Calculated properties

- low-density amorphous InGaZnO4 (5.53 g/cm³), O atom (bonded to 1 In and 2 Ga; 3.04 Å from the defect) at an O vacancy holding two H (charge 0; as two H on metals; the missing O was bonded to 2 In and 2 Zn; nearest metals In at 2.0 Å, Zn at 2.2 Å, In at 2.3 Å, Zn at 2.5 Å and Zn at 3.5 Å): r2SCAN (remark: such values missed their lab check; a learned potential made the glass) ¹⁷O NMR quadrupolar coupling parameter C_Q 3.94 MHz, electric field gradient asymmetry parameter 0.39
- amorphous In-Ga-Zn-O (In:Ga:Zn = 2:1:1), O atom (bonded to 2 In, 1 Ga and 1 Zn; 3.26 Å from the defect) at an O vacancy holding two H (charge +2; as one H on metal and a hydroxyl; the missing O was bonded to 1 In, 1 Ga and 1 Zn; nearest metals Ga at 1.8 Å, Zn at 2.1 Å, In at 2.1 Å, Ga at 3.0 Å and Zn at 3.6 Å): r2SCAN (remark: such values missed their lab check; a learned potential made the glass; includes a lasting rearrangement of the glass) ¹⁷O NMR quadrupolar coupling parameter C_Q 3.25 MHz, electric field gradient asymmetry parameter 0.65